Calculated properties

At the LDA level, Zr6VTe2 in P-62m, no. 189 shows a ΔE_f of -0.50 eV per atom.